Calculations on the (112) surface of Ba2CuWO6 (I4/mmm) (ending in half a plane of O over O and Ba2CuWO2) with r2SCAN yield an outer atoms move out from slab middle (O) of -0.12 Å.
Calculations on the (001) monoclinic SnYF₇ surface (P2₁/c) (top layer F, then F, F (out of SnF), Sn (out of SnF) and 2 F) with r2SCAN yield an outer atoms move out from slab middle (F) of 0.07 Å.